DFT results

crystal; system; functional; remark; result
hydroxylated hexagonal La2O3(0001) with a surface OH concentration of 10.0 × 10¹⁴ cm⁻²; "surface O atom (bonded to H and La, and to Ta of the adsorbate; donating an H bond to O; 0.3 Å above the adsorbate-free surface's top heavy atom) beside the adsorbed product of the step O-Ta(NMe2)4* + H2O → O-Ta(NMe2)3(OH)* + HNMe2 (earlier: Ta(NMe2)5 binds at O-H and loses NMe2 as HNMe2), 0.83 nm⁻² coverage"; r²SCAN ΔSCF on r²SCAN+rVV10 geometries; "its lab check passed, but had no case like this; one of several forms of this termination; the surface is metastable, as it has a lower form; the product may have lower forms; a little less sure, as it converged slowly"; E_B(O 1s) (adsorbate-free surface E_vac = 0, calibrated to one experimental line) 534.31 eV
hydroxylated (-111) surface of monoclinic HfO2 with 2.3 terminal and 2.3 bridging OH groups per nm²; "surface O atom (bonded to 3 Hf, and to Ta of the adsorbate; 1.3 Å below the adsorbate-free surface's top heavy atom) beside the adsorbed product of the step O-Ta(NtBu)(NEt2)2* + H2O → O-Ta(NtBu)(NEt2)(OH)* + HNEt2 (earlier: Ta(NtBu)(NEt2)3 binds at O-H and loses NEt2 as HNEt2), 0.76 nm⁻² coverage"; PBEsol ΔSCF on r²SCAN+rVV10 geometries; "its lab check passed, but had no case like this; the product may have lower forms"; "E_B(O 1s) (adsorbate-free surface E_vac = 0, calibrated to one experimental line) 535.60 eV; O 1s BE shift from the substrate signal 0.25 eV"
OH-terminated amorphous SiO2 (4.1 OH nm⁻²); "O atom (in C12H28HfO4; bonded to C and Hf, and to Si of the surface) of reacted Hf(OiPr)4 (split into C9H21HfO3 (on O) and C3H7O (on Si)), 0.34 nm⁻² coverage"; HSE06 ΔSCF on r²SCAN+rVV10 geometries; "its lab check passed, but had no case like this; one small patch, and a learned potential made the glass; the surface is metastable, as it has a lower form; other products may be lower"; "E_B(O 1s) (adsorbate-free surface E_vac = 0, calibrated to one experimental line) 538.07 eV; O 1s BE shift from the substrate signal -0.10 eV"
ZrO2(-111) (monoclinic, clean surface); "O atom (in C12H10Co2O6; bonded to C, and to Zr of the surface; O-C 1.15 Å, O-surface Zr 2.55 Å) of reacted dicobalt hexacarbonyl tert-butylacetylene (rearranged), 0.75 nm⁻² coverage"; HSE06 ΔSCF on r²SCAN+rVV10 geometries; "its lab check passed, but had no case like this; other products may be lower; less sure, as electrons probably drifted into a level that the hole pulls down"; "E_B(O 1s) (adsorbate-free surface E_vac = 0, calibrated to one experimental line) 539.34 eV; O 1s BE shift from the substrate signal 4.16 eV"
clean p(2×2)-reconstructed Si0.5Ge0.5(100) surface with asymmetric dimers; O atom (bonded to H and C) of intact adsorbed HCOOH, 0.82 nm⁻² coverage; PBEsol ΔSCF on r²SCAN+rVV10 geometries; "one random arrangement of the alloy; less sure, as electrons probably drifted into a level that the hole pulls down"; E_B(O 1s) (adsorbate-free surface E_vac = 0, calibrated to one experimental line) 538.75 eV
bixbyite (Ia-3) In2O3 with a hydroxylated (111) face carrying bridging OH at an areal density of 3.4 nm⁻²; "O atom (in C2H6InO3; bonded to H and O; donating an H bond to O) of the adsorbed product of the step O-InMe2* + O3 → O-InMe(CH2-OOOH)* (earlier: InMe3 binds at O-H and loses Me as CH4), 0.56 nm⁻² coverage"; PBEsol ΔSCF on r²SCAN+rVV10 geometries; "its lab check passed, but had no case like this; the product may have lower forms; less sure, as electrons probably drifted into a level that the hole pulls down"; "E_B(O 1s) (adsorbate-free surface E_vac = 0, calibrated to one experimental line) 537.45 eV; O 1s BE shift from the substrate signal 3.39 eV"
hydroxylated α-Al2O3(0001), with 15.3 bridging OH per nm²; "surface O atom (bonded to 2 Al, and to Al of the adsorbate; accepting an H bond from O; 0.1 Å above the adsorbate-free surface's top heavy atom) beside the adsorbed product of the step O-H* + AlH3(NEtMe2) → O-AlH2(NEtMe2)* + H2, coverage 0.73 per nm²"; r²SCAN ΔSCF on r²SCAN+rVV10 geometries; "its lab check passed, but had no case like this; the product may have lower forms"; "E_B(O 1s) (adsorbate-free surface E_vac = 0, calibrated to one experimental line) 534.01 eV; O 1s BE shift from the substrate signal -0.23 eV; initial-state component of the O 1s binding energy shift with respect to the substrate line -0.44 eV; O 1s final-state shift vs. the substrate line 0.21 eV"
hydroxylated wz-ZnO(0001) (5.6 μ-OH nm⁻²); "surface O atom (bonded to H and 2 Zn; 0.2 Å above the adsorbate-free surface's top heavy atom) beside the adsorbed product of the step O-GaMe2* + H2O → O-GaMe(OH)* + CH4 (earlier: GaMe3 binds at O-H and loses Me as CH4), 0.92 nm⁻² coverage"; r²SCAN ΔSCF on r²SCAN+rVV10 geometries; "its lab check passed, but had no case like this; the slab has an unscreened polarization field; the slab's own field lowers the top's lines by roughly 0.2 eV against the substrate's; the product may have lower forms"; "E_B(O 1s) (adsorbate-free surface E_vac = 0, calibrated to one experimental line) 534.50 eV; O 1s BE shift from the substrate signal 1.23 eV; initial-state component of the O 1s binding energy shift with respect to the substrate line 0.19 eV"
amorphous InGaZnO4 with 6.9 OH per nm²; "surface O atom (bonded to H and Ga, and to Zn of the adsorbate; donating an H bond to O; level with the adsorbate-free surface's top heavy atom) beside intact adsorbed ZnEt2, coverage 0.43 per nm²"; PBEsol ΔSCF on r²SCAN+rVV10 geometries; "its lab check passed, but had no case like this; one small patch, and a learned potential made the glass; the surface is metastable, as it has a lower form"; "E_B(O 1s) (adsorbate-free surface E_vac = 0, calibrated to one experimental line) 536.67 eV; O 1s BE shift from the substrate signal 2.03 eV"
hydroxylated (010) surface of β-Ga2O3 with OH densities of 5.8 nm⁻² (terminal) and 5.8 nm⁻² (bridging); "O atom (in C4H10AlO; bonded to C and Al, and to Ga of the surface; accepting an H bond from O) of the adsorbed product of the step O-H* + AlMe2(OiPr) → O-AlMe(OiPr)* + CH4, 0.73 nm⁻² coverage"; r²SCAN ΔSCF on r²SCAN+rVV10 geometries; "its lab check passed, but had no case like this; the product may have lower forms"; "E_B(O 1s) (adsorbate-free surface E_vac = 0, calibrated to one experimental line) 536.57 eV; O 1s BE shift from the substrate signal 0.83 eV; initial-state component of the O 1s binding energy shift with respect to the substrate line 0.33 eV; O 1s final-state shift vs. the substrate line 0.50 eV"
hydroxylated anatase TiO2(001) at a terminal OH coverage of 4.7 nm⁻²; "surface O atom (bonded to Ti, and to Ti of the adsorbate; level with the adsorbate-free surface's top heavy atom) beside the adsorbed product of the step O-H* + TiF4 → O-TiF3* + HF, 0.78 nm⁻² coverage"; r²SCAN ΔSCF on r²SCAN+rVV10 geometries; "its lab check passed, but had no case like this; the real surface's full reconstruction is left out; the product may have lower forms"; "E_B(O 1s) (adsorbate-free surface E_vac = 0, calibrated to one experimental line) 535.78 eV; O 1s BE shift from the substrate signal 0.13 eV; initial-state component of the O 1s binding energy shift with respect to the substrate line -0.31 eV; O 1s final-state shift vs. the substrate line 0.44 eV"
bare (111)-oriented nickel surface; "O atom (in CO; bonded to C) of the adsorbed product of the step CoCp(CO)2 → Co(C5H5)(CO)* + CO*, 1.20 nm⁻² coverage"; RPBE ΔSCF on r²SCAN+rVV10 geometries; "its lab check passed, but had no case like this; the product may have lower forms"; BE(O 1s) relative to the Fermi edge with single-line experimental calibration 530.76 eV
amorphous Al2O3 between Mo(110) electrodes with 6.2 more O per nm²; "O atom (bonded to 3 Al at 1.76 to 2.01 Å; 3.5 Å from the defect's centre; 3.5 Å into the amorphous Al2O3 from the electrode's outer plane) at La on Al's site (2.4 Å into the amorphous Al2O3 from the electrode's outer plane) in a stack"; r²SCAN ΔSCF; "atoms' shifts narrowly missed their lab check; one small model of the interface; the stack has a lower, rebuilt form; the oxide's binding energies are probably too high"; O 1s XPS peak position in binding energy (E_F = 0, calibrated to one measured peak) 531.89 eV
clean Si(111)(2×2), adatom–rest-atom model; "O atom (in C2H4O2; bonded to C, and to Si of the surface) of reacted acetic acid (inserted into a surface Si-Si bond), 0.65 nm⁻² coverage"; HSE06 ΔSCF on r²SCAN+rVV10 geometries; "the real surface's full reconstruction is left out; other products may be lower"; E_B(O 1s) (adsorbate-free surface E_vac = 0, calibrated to one experimental line) 536.10 eV
(2×2)-O/Ru(0001) (0.25 ML, hcp hollow); "surface O atom (bonded to 3 Ru, and to Mo of the adsorbate; 0.2 Å above the adsorbate-free surface's top heavy atom) beside intact adsorbed Mo(NtBu)2(NMe2)2, 0.57 nm⁻² coverage"; RPBE ΔSCF on r²SCAN+rVV10 geometries; its lab check passed, but had no case like this; BE(O 1s) relative to the Fermi edge with single-line experimental calibration 530.60 eV
bixbyite (Ia-3) Y2O3 with a hydroxylated (111) face carrying bridging OH at an areal density of 3.1 nm⁻²; "O atom (in C2H3O2; bonded to C, and to 2 Y of the surface) of reacted acetic acid (split into C2H3O2 (on Y) and H (on O)), 0.52 nm⁻² coverage"; HSE06 ΔSCF on r²SCAN+rVV10 geometries; "its lab check passed, but had no case like this; other products may be lower"; "E_B(O 1s) (adsorbate-free surface E_vac = 0, calibrated to one experimental line) 535.83 eV; O 1s BE shift from the substrate signal 3.02 eV"